At the DFT (r2SCAN) level, rhombohedral La$_5$Se$_4$I (R$\bar{3}$m) shows a volume per atom of 30 Å³/atom.